Computed values

- (010)-oriented BiGaO3 surface [Pmc2_1, orthorhombic], 5.9 Å thin film: HISS ionisation energy 6.2 eV